PBE+D3(BJ) predicts that orthorhombic Al2InB3N6 (space group Amm2) (remark: doubtful) has a harmonic average of the effective mass of holes over crystal directions of 1.034 m₀.